Calculated properties

| Formula | Space group | System | Method | Remark | Result |
|---|---|---|---|---|---|
| baddeleyite (ZrO2) | - | complex of Ga substituting for Zr and Si substituting for Zr, charge 0, spin 1/2, about C1 symmetry, nucleus: O with 4 Zr at 2.15 to 2.36 Å, 2.51 Å from the atom with the most spin | hybrid DFT (HSE06) | a lower, rearranged state exists | ¹⁷O principal hyperfine coupling constant (smallest in magnitude) -6.48 MHz; principal component of A(¹⁷O) with the second-largest magnitude -6.61 MHz; ¹⁷O principal hyperfine coupling constant (largest in magnitude) -25.6 MHz; core spin-polarisation contribution to A_iso(¹⁷O) 5.08 MHz |
| Sc-doped polar orthorhombic ZrO2 (Pca2₁) with Sc on 12.5% of cation sites and charge-compensating vacancies on 3.12% of O sites | - | film orientation (001), biaxial strain +2%, one Zr28Sc4O62 SQS, switching path: uniform, via Pbcm, oxygen through the cation planes | DFT (PBEsol) | the same calculation in r2SCAN+rVV10 missed its lab check; the polar phase is strongly distorted; real films switch at far lower fields | homogeneous-switching coercive field from the path's steepest slope, forward 16.8 MV/cm; backward-switching intrinsic Ec, from the steepest gradient of the energy–polarization path 17.1 MV/cm |
| rocksalt MgO | - | complex of B substituting for Mg and a Mg vacancy, charge -1, atom: O with 1 B at 1.46 Å and 4 Mg at 2.11 to 2.27 Å, 1.5 Å from the defect | DFT (r2SCAN) | - | ground-state Bader charge of O -1.67 e; shift in the QTAIM atomic charge of O from its value in the defect-free crystal 0.00 e |
| Si-I | - | complex of As at a substitutional site and S at a substitutional site, charge 0, Cs but nearly C3v symmetry, atom: the defect's S, with 3 Si as neighbours | DFT (r2SCAN) | a nearby empty level may soften the modes too much | on-site force constant along the stiffest axis (all other atoms fixed) 10.4 eV/Å²; middle eigenvalue of the on-site force-constant matrix with all other atoms held fixed 8.05 eV/Å²; self-force constant along the softest principal axis with the rest of the lattice frozen 3.17 eV/Å² |
| *CH3CH(CH3)OH → *CH3CH(CH3)O + *H on PF3*-precovered Mo(110), 3.6 PF3* nm⁻² | - | supercell area of 1.12 nm² | RPBE//rev-vdW-DF2 | any barrier to entering the layer is left out | Ea,app (from the gas-phase reactant) 0.42 eV |
| hydroxylated monoclinic HfO2(-111) (2.3 terminal and 2.3 bridging OH per nm²) with OH replaced by F at 3.1 per nm² | - | recoil ejection of F from the surface, F bonded to 2 Hf atoms of the slab and 0.81 Å lower than the highest atom, initial velocity along the outward normal, 1.31 nm² supercell, T = 0 K | DFT (r2SCAN) | - | average F-Hf bond length to the surface before the kick 2.30 Å; q_Bader of the kicked F (before the kick) -0.78 e; average Bader charge on the bonded Hf neighbours prior to recoil 2.67 e |
| outward diffusion of S at the Si-terminated MnP-type RhSi(011) surface | - | axes b < a < c, 1.3 S atoms/nm², from its most stable site 2.15 to 4.3 Å deep to that up to 2.15 Å deep | RPBE + harmonic transition-state theory on rescaled rev-vdW-DF2 geometries and vibrations | not checked against measurements; a whole plane shifted sideways, so it may depend on the slab's size; a lower route may have been missed; rough, as the saddle is mainly a motion of other atoms; the saddle leads to a state with a displaced host atom | log₁₀(k/s⁻¹) at 200 °C -4.0; log₁₀(k/s⁻¹) at 300 °C -1.0; log₁₀(k/s⁻¹) at 400 °C 1.1 |
| wurtzite AlN | No. 186 | Ir substituting for Al, M_tot = 2 μ_B at q = 0, M_tot = 3 μ_B at q = -1 | DFT (r2SCAN) | such energies were too low in their lab check | vertical emission energy for radiative electron capture at charge state 0 1.28 eV; vertical photoionization energy for electron emission from charge state -1 3.10 eV; vertical photoluminescence energy for hole capture at charge -1 1.81 eV; vertical excitation energy from the VBM to the defect level, initial charge state 0 3.62 eV |